Simulation summary

Q: What does DFT (PBE) give for Sc$_2$MnS$_4$Cl$_2$ (#139) (remark: doubtful: the average over energy may be far from the value at the Fermi level itself, and can even change the other way)?
A: The spin polarisation in the vicinity of the Fermi level is 93.83 %.

Q: What does DFT (PBEsol) give for ZrVN$_2$ (#123) (remark: doubtful)?
A: The spin polarisation in the vicinity of the Fermi level is 25.39 % and the max. atomic spin moment m$_s$ is 0.520 μB.